DFT results

crystal, symmetry, system, functional, result
Cd3Mg2Se4Te, Imm2, -, PBEsol, formation energy -0.78 eV per atom
RuTa5, #65, -, HISS+SOC, volume 17.0 Å³ per atom
Mg4ZnSSe4, P1, -3% uniaxial strain along [001], HSE06, longest distance from S to its first shell of neighbours 2.461 Å; mean transverse strain 1.009 %
C6F4I2, P21/c, -2% biaxial strain in the (001) plane, DD-r2SCANH, calculated smallest direct gap 5.632 eV
ordered W0.5Mo2.5Al, #115, -, r2SCAN+D3(BJ), calculated band gap 0.00 eV
FK3Se, #221, -, PBEsol, hole mass (harmonic mean over directions) 0.795 m_e; shear modulus (Hill average) 15.78 GPa; Young's modulus (Hill average) 39.16 GPa; elastic constant C11 56.27 GPa; elastic constant C12 9.60 GPa
Mo4Si3W, #140, -, PET-MAD-S 1.6 (machine-learned potential), elastic constant C44 105.0 GPa; Poisson's ratio (Hill average) 0.271; longitudinal speed of sound in a polycrystal 6.428 km/s; transverse speed of sound in a polycrystal 3.604 km/s; elastic Debye temperature 491.9 K
Lu2NO, #74, -, PBEsol, formation energy -2.45 eV per atom
MnSi2, #225, -, PET-OMat-S (machine-learned potential), shear modulus (Hill average) 24.92 GPa; Young's modulus (Hill average) 70.37 GPa; elastic constant C11 145.5 GPa; elastic constant C12 126.8 GPa; elastic constant C44 46.77 GPa; Poisson's ratio (Hill average) 0.412
FeInRh2, #123, -, PBEsol, net magnetic moment 1.05 μB per atom
AlCo2Ta, #225, (110) in-plane biaxial strain of -2%, MACE-MPA-0 (machine-learned potential), "energy relative to the unstrained cell 13.40 meV/atom; mean in-plane stress, positive in tension -8.674 GPa"
F6GeKRb, #149, -, HSE06, volume 19.7 Å³ per atom
Cl5K3Mn, #140, -, PET-OMat-S (machine-learned potential), elastic constant C44 8.07 GPa; Poisson's ratio (Hill average) 0.295; longitudinal speed of sound in a polycrystal 3.180 km/s; transverse speed of sound in a polycrystal 1.716 km/s; elastic Debye temperature 183.6 K
Ni2Pd2Pt3, #107, -, HSE06, density of states within about 0.2 eV of the Fermi level 0.575 states/eV per atom; spin polarisation near the Fermi level -55.20 %; largest spin moment on one atom 1.028 μB
CrFe3Ti4, #123, -, r2SCAN-L, density of states within about 0.2 eV of the Fermi level 0.658 states/eV per atom
HfZrTa2NbC5, Imm2, +3% biaxial strain in the (001) plane, PET-OMAD-S (machine-learned potential), volume 12.0 Å³ per atom